DFT (r2SCAN) run on interstitial N at the coincidence interface of tetragonal MoSi2(110) with Ti(0001), most favourable solute site, one atom per 0.71 nm² of interface, 4:9 surface-cell matching, twisted by 0.1°, Ti lattice strained 2.8% and 2.5% (remark: an idealized interface, with no sites tried inside the Ti) finished: distance from the N solute to the nearest Ti atom = 1.96 angstrom, distance from the N solute to the nearest Mo atom = 2.19 angstrom, N solute charge from Bader analysis = -1.78 e, Voronoi volume V_V of solute N = 9.4 Å^3